{"formula": "Si, doped with 10^20.1 cm⁻³ Ga, grown at 1200 °C", "xc": "HSE (25% exact exchange in Si, 33% in Ge) defect energies in mass action", "log10 of the holes per cm³": 20.10, "supersaturation [eV]": 0.0230}